First-principles data

CuGaSn [Fmmm, No. 69] by hybrid DFT (HSE06) → calculated electronic band gap 0.0 eV
GeTi3C3Sn [Amm2, No. 38] by hybrid DFT (HSE06) → calculated electronic band gap 0.0 eV
LaAlSn [P-6m2, No. 187] by hybrid DFT (HSE06) → calculated electronic band gap 0.0 eV
YZn2Ge [P4/mmm], +0.8% biaxial strain in the (001) plane by DFT (LDA) → calculated electronic band gap 0.0 eV